Calculations on the (101) surface of Re2Be (I4/mcm) with r²SCAN yield a specific surface energy of 3.8 J/m^2.
With r²SCAN, we obtain for a (11-21) slab of SrGaAsO (P63mc, #186) a specific surface energy of 0.8 J/m^2.
Calculations on the (0001) surface of SrMg2Sb2 (P-3m1) with r²SCAN yield a specific surface energy of 0.6 J/m^2.
With r²SCAN, we obtain for the (031) surface of Sr2Ni8P (Amm2) a specific surface energy of 1.4 J/m^2.